First-principles data

La₅SbSi₂ [Fmmm, No. 69] by vdW-DF3-opt1 (remark: doubtful: the cells may differ in a second way, such as a distortion that only some of them made, so their differences needn't come from the stated change) -> DOS within ~0.4 eV of E_F 1.194 states/eV per atom
LaIBr [P21/m] by rVV10 -> DOS within ~0.4 eV of E_F 0.762 states/eV per atom, arithmetic mean of the Voigt and Reuss shear moduli 8.20 GPa, E_Hill 21.60 GPa, Poisson's ratio from the Hill-averaged bulk and shear moduli 0.317
Al₄Nb₂Ni₃Ru₃ [P1, No. 1], neutral Nb-on-Ru antisite (site 1 of 3), supercell of 36 atoms by r2SCAN+rVV10 -> DOS within ~0.4 eV of E_F 0.479 states/eV per atom
Si₂Ta [P3₁12, No. 151] by OFR2 -> DOS within ~0.4 eV of E_F 0.296 states/eV per atom
HfRhNiZn [I-4m2], Zr substituting for Hf, 1 in 8 by r2SCAN+SOC -> DOS within ~0.4 eV of E_F 0.370 states/eV per atom
Ag₉In₂Zn [P4/mmm, No. 123] by BLYP -> DOS within ~0.4 eV of E_F 0.298 states/eV per atom
Al₃Nb₂Ru₆Ti [Immm, No. 71] by HSE12s -> DOS within ~0.4 eV of E_F 0.368 states/eV per atom
Ir₉Sc₂Zr [P4/mmm, No. 123], neutral Ir vacancy (site 1 of 4), supercell of 24 atoms by HSE06 -> DOS within ~0.4 eV of E_F 0.685 states/eV per atom
AgAu₃Hf₄Zr₈ [I4/mmm, No. 139] by SCAN+rVV10 -> DOS within ~0.4 eV of E_F 0.828 states/eV per atom
As₂Pt₂Sr [P2₁/c, No. 14] by r2SCAN -> DOS within ~0.4 eV of E_F 0.443 states/eV per atom
Sr3Pd3Si [P-1], neutral Sr vacancy (next to 6 Pd and 2 Si), 28-atom cell by HSEsol -> DOS within ~0.4 eV of E_F 0.353 states/eV per atom
MgYSc4Se8 [R3m], neutral Mg-on-Se antisite (next to 1 Mg and 3 Sc), 28-atom cell by mBEEF -> DOS within ~0.4 eV of E_F 0.617 states/eV per atom
Ta2W3MoN6 [P3m1], neutral Ta-on-Mo antisite, 48-atom cell by r2SCAN -> DOS within ~0.4 eV of E_F 0.538 states/eV per atom
ZrTiFe2 [P4/mmm] by PBEsol (remark: doubtful: the average over energy may be far from the value at the Fermi level itself, and can even change the other way) -> DOS within ~0.4 eV of E_F 0.628 states/eV per atom
MgIr2In [P4/mmm], neutral Ir-on-In antisite, 32-atom cell by r2SCAN+SOC -> DOS within ~0.4 eV of E_F 0.432 states/eV per atom
Ga₂In₆Sr [P4/mmm, No. 123], Tl at the Ga position, site fraction 1/8 by HSE06 -> DOS within ~0.4 eV of E_F 0.381 states/eV per atom
Ca2Cu4Si3P [P4mm], Se substituting for P, 1 in 4 by HSE06 -> DOS within ~0.4 eV of E_F 0.199 states/eV per atom
NiSb₂ [Pa3̄, No. 205] by r2SCAN -> DOS within ~0.4 eV of E_F 0.327 states/eV per atom
ordered Si₁.₅Sn₀.₅C [P3m1, No. 156], B at the C position (site 2 of 4), site fraction 1/12 by HSE06 -> DOS within ~0.4 eV of E_F 0.043 states/eV per atom
Pt₄S₄Se₃Te [P3m1, No. 156], Cr at the Pt position (next to 6 Se), site fraction 1/12 by mTASK -> DOS within ~0.4 eV of E_F 0.134 states/eV per atom, electron spin polarization in an energy window around E_F 9.70 %, total spin moment per cell 2.881 μB, largest single-site spin moment (m_max) 3.475 μB
NbSe₃Ta₂ [R32, No. 155] by rVV10 -> DOS within ~0.4 eV of E_F 0.815 states/eV per atom
CoFeSb₂Ti₂ [P4̄m2, No. 115], neutral Fe vacancy, supercell of 24 atoms by PBEsol -> DOS within ~0.4 eV of E_F 0.856 states/eV per atom, electron spin polarization in an energy window around E_F -15.59 %, total spin moment per cell 1.573 μB, largest single-site spin moment (m_max) 0.823 μB
B₄La₂Rh₅ [Fmmm, No. 69], Au at the Rh position (site 1 of 3), site fraction 1/15 by MS0 -> DOS within ~0.4 eV of E_F 0.356 states/eV per atom
Ni₁₂Sb₃Ti [P4/mmm, No. 123], Au at the Ni position (site 2 of 5), 8.33% Au-doped by LDA -> DOS within ~0.4 eV of E_F 0.753 states/eV per atom